{"compound": "vacuum-separated HfO2 (100) slab containing 6 cation layers and constructed from the monoclinic structure (space group P21/c)", "system": "surface substitution 3 O → 2 N, coverage 1 per 27 Å² on each side", "method": "HSE06 on r²SCAN+rVV10 geometries", "remark": "not checked against measurements; the k-mesh can miss a band edge", "depth of the valence band maximum below the higher of the two surface vacuum levels [eV]": 6.06, "E_vac − E_VBM at the surface with the lower E_vac [eV]": 5.94, "electron affinity χ on the side with the higher vacuum level [eV]": 2.60, "electron affinity relative to the lower of the film's two vacuum levels [eV]": 2.48, "theoretical E_gap (counting any surface states) [eV]": 3.5}
{"compound": "isolated slab with 5 metal-atom layers built from bulk ferroelectric Pca21 ZrO2 in the (111) orientation", "system": "bulk polarization along c, pristine surfaces", "method": "r²SCAN+rVV10", "remark": "not checked against measurements; the k-mesh can miss a band edge", "ionization energy I at the face with positive polarization charge [eV]": 5.73, "IP on the negative side of the polarization [eV]": 7.17, "E_vac − E_CBM at the positive polar face [eV]": 2.84, "electron affinity χ of the negatively poled surface [eV]": 4.28, "theoretical E_gap (counting any surface states) [eV]": 2.9}
{"compound": "isolated slab with 10 metal-atom layers built from bulk ferroelectric Pca21 Hf0.5Zr0.5O2 in the (011) orientation", "system": "c-axis polarization, alternating hafnium and zirconium planes, uncovered surfaces", "method": "one-shot HSE06 on r²SCAN+rVV10 orbitals and geometries", "remark": "not checked against measurements; it may have no barrier to the lower form; only metastable; the k-mesh can miss a band edge", "ionization energy I at the face with positive polarization charge [eV]": 4.68, "IP on the negative side of the polarization [eV]": 7.14, "E_vac − E_CBM at the positive polar face [eV]": 1.37, "electron affinity χ of the negatively poled surface [eV]": 3.83, "theoretical E_gap (counting any surface states) [eV]": 3.3}